First-principles data

## filled skutterudite CeOs4P12
r²SCAN results
11 component of the elastic stiffness tensor in Voigt notation: 367 GPa
12 component of the elastic stiffness tensor in Voigt notation: 98.9 GPa
44 component of the elastic stiffness tensor in Voigt notation: 129 GPa